Q: What does r²SCAN+rVV10 give for a freestanding HfO2 membrane with (101) faces and 8 cation layers, derived from the polar oIII polymorph (Pca2_1) (c-axis polarization, NH-for-O substitution on both sides of the slab (3 per side, cell area 36 Å²)) (remark: not checked against measurements; it may have no barrier to the lower form; only metastable)?
A: The effective coordination number in cation layer 7 (counted from the polarization's positive face) is 6.3 and the effective coordination number in cation layer 8 (counted from the polarization's positive face) is 5.1.

Q: What does r²SCAN+rVV10 give for a free-standing (011) film of 7 cation layers cut from polar orthorhombic (Pca21) ZrO2 (polar axis c, bare) (remark: not checked against measurements; it may have no barrier to the lower form; only metastable)?
A: The effective coordination number in cation layer 7 (counted from the polarization's positive face) is 5.3.

Task: estimate the r²SCAN+rVV10 result for an m-Hf0.5Zr0.5O2 (110) slab in vacuum (P21/c, 8 cation layers) (1×2 slab model, Hf and Zr on alternating atomic planes, nothing adsorbed) (remark: not checked against measurements).
Answer: effective coordination number in cation layer 7 (counted from the face with the higher vacuum level) 6.5 and effective coordination number in cation layer 8 (counted from the face with the higher vacuum level) 5.3